compound	symmetry	theory	volume [Å³ per atom]
Mo1 Nb2 Re1 Se8	P3m1, trigonal	r2SCAN+rVV10	21
Pb2 S2 Se1 Zn1	C2, monoclinic	GGA-PBEsol	24
Ag1 Al3 Ti1	P3m1, trigonal	r²SCAN	18
Heusler ScPt2Al	-	HSE12s	16